Calculated properties

According to r2SCAN+rVV10, a surface O atom (bonded to Ir, and to W of the adsorbate; 0.8 Å above the adsorbate-free surface's top heavy atom) beside intact adsorbed WCl5 on p(2×2)-O/Ir(111) (0.25 ML, fcc hollow) (at a coverage of 0.98/nm²) (remark: a bond of the surface opens) has a d(O–Ir) of 1.99 Å and an oxygen–tungsten bond distance to the adsorbate of 1.76 Å.